Calculations on a free-standing 2D crystal of ordered In0.5Al0.375Ga0.125Se0.5Te0.5 with PBE0@PBE (remark: doubtful) yield a VBM depth below vacuum of 5.75 eV.

Calculations on the (11-20) surface of w-BN in P63mc (5.1 Å film) with PET-OMat-S (machine-learned potential) yield a surface energy γ of 2.18 J/m^2.

Calculations on a neutral nitrogen vacancy defect (Vac_N) in tetragonal Zr2N in No. 136 (24-atom simulation cell, Zr-rich chemical potentials) with DFT (PBEsol) yield a defect formation enthalpy ΔH_f of 0.34 eV.

With DFT-LDA, we obtain for a C38-type MnAlGe(100) slab (7.7 Å slab) (remark: doubtful: it includes the strain energy of another functional's geometry) a surface energy γ of 1.74 J/m^2.